DFT results

crystal, case, functional, remark, I_IR per cell (E ⊥ surface) [km/mol]
(101)-oriented alpha-cristobalite SiO2 with 4.9 Q3 Si-OH surface sites per nm², "band of the O-H stretch of weakly hydrogen-bonded OH bonded to Si (the lower in wavenumber of 2 such; 2 modes per cell) at the reacting site before the step O-H* + SiPh(OMe)3 → O-SiPh(OMe)2* + MeOH, 1.6 nm² per periodic cell", PBEsol, not checked against measurements, 30
"OH/H-terminated Si(100)-(2×1) (one of each per dimer, all OH on the same side of the dimer row)", "band of the Si-O stretch of O bonded to Mo and Si (mixed with the Mo-O stretch of O bonded to Mo and Si; one mode per cell) at the reacting site after the step O-H* + MoO2Cl2 → O-MoO2Cl* + HCl, 1.2 nm² per periodic cell", PBEsol, not checked against measurements; the product may have lower forms, 19